Ba8Hf3Zr5O24 (Pm-3m, no. 221)
functional: DFT (r2SCAN)
static dielectric constant: 47

NdGdO3 (Pna21, no. 33)
functional: r2SCAN, with HSE06's ε∞
static dielectric constant: 22

CuNb2O6 (P21/c)
functional: r2SCAN+U, with HSE06's ε∞
static dielectric constant: 30
experiment: CuNb2O6 (phase not stated): static permittivity 17.1 (ceramic, at microwave frequencies)

Ba2Pb2Ti3GeO12 (R3m, no. 160)
functional: r2SCANh
static dielectric constant: 158